compound  symmetry  system  theory  remark  result
RuH(PF3)3/Ru(0001)  -  -  optB88-vdW//rev-vdW-DF2  the same calculation in rev-vdW-DF2 missed its lab check; some starts fell apart, so it may be short-lived  formation energy (against Ru(s), HF(g), PH3(g) and H2(g)) -8.44 eV
Si2CN4  Aea2  F_i defect  DD-RSH-CAM  the guest may have taken a host atom's site  distance from the F atom to its nearest neighbour, Si (charge 0) 1.55 Å
4H-SiC(0001), with one H on each top Si atom  -  Mo atom (in ClMoO2; bonded to 2 O and Cl, and to Si of the surface) of the adsorbed product of the step Si-H* + MoO2Cl2 → Si-MoO2Cl* + HCl, coverage 1.02 per nm²  PBEsol ΔSCF on r2SCAN+rVV10 geometries  not checked against measurements; the product may have lower forms; less sure, as electrons probably drifted into a level that the hole pulls down; less sure for a transition metal in a compound  core-level Mo 3d5/2 binding-energy shift (relative to Mo bonded to 2 O and 2 Cl in gaseous MoO2Cl2) -2.92 eV
the gas-phase dissociation GaMeEt⁻ → GaEt + CH3⁻  -  -  ωB97M-V//ωB97X-D3(BJ)  not checked against measurements  dissociation energy at 0 K 2.39 eV
transition state for B diffusion into Al-terminated Al3Ta(110)  -  1.4 B atoms/nm², between its most stable site on the surface and that up to 2.15 Å deep  rev-vdW-DF2  the saddle leads to a state with a displaced host atom  height of B above the clean surface's top atoms -0.95 Å; distance from B to the nearest Al 2.11 Å; distance from B to the nearest Ta 2.30 Å; Bader charge of B -2.84 e
N(CH3)3-covered Ir(111)  -  1.03 nm² cell  rev-vdW-DF2  -  mean adsorption energy per adsorbate (negative if bound) (1.0 per nm²) -1.42 eV; mean adsorption energy per adsorbate (negative if bound) (1.9 per nm²) -1.19 eV; mean adsorption energy per adsorbate (negative if bound) (2.9 per nm²) -0.98 eV; mean adsorption energy per adsorbate (negative if bound) (3.9 per nm²) -0.77 eV
NiAs-type NiSb  -  averaged over orientations, single crystal with fully diffuse surfaces  r2SCAN + a Boltzmann size-effect model  not checked against measurements; its bulk resistivity comes from a calculation that missed its lab check  thin-film resistivity at 295 K (5 nm thick) 17.9 μΩ cm; thin-film resistivity at 295 K (10 nm thick) 13.2 μΩ cm; thin-film resistivity at 295 K (20 nm thick) 10.7 μΩ cm; thin-film resistivity at 295 K (50 nm thick) 9.18 μΩ cm
gas-phase negative ion formation via e⁻ + PO2H → PO2⁻ + H  -  -  PBE0-D3(BJ)//ωB97X-D3(BJ)  not checked against measurements  thermochemical threshold energy at 0 K 0.07 eV